Calculated properties

DFT-r2SCAN predicts that a freestanding (010) thin film (t = 1.24 nm) of orthorhombic TiSi2 (titanium disilicide) (#70) (with a the shortest axis and c the longest, 18 atomic layers, both faces Si-terminated and cut 0.72 Å above the next Ti layer, with 4.9 H atoms/nm² adsorbed in an ordered layer on the top face) has a density of states at the Fermi energy per conductor atom of 0.426 states/(eV atom).
LDA on PBEsol geometries predicts that randomly placed Si atoms on Al sites in CuAl2 (I4/mcm) (11.9 per 100 lattice sites, or 18% of the Al sites) has a g(E_F), electronic density of states per atom at the Fermi level of 0.28 states/(eV atom).
PBEsol on rescaled r²SCAN geometries gives a freestanding (111) thin film (t = 1.19 nm) of cubic Ag (elemental silver) (#225) (5 atomic layers, with 6.9 Cl atoms/nm² adsorbed in an ordered layer on the top face) a density of states at the Fermi energy per conductor atom of 0.406 states/(eV atom).
DFT-r2SCAN predicts that a freestanding (001) thin film (t = 0.73 nm) of orthorhombic ZrSi2 (zirconium disilicide) (#63) (4 atomic layers) has a g(E_F), electronic density of states per atom at the Fermi level of 0.377 states/(eV atom).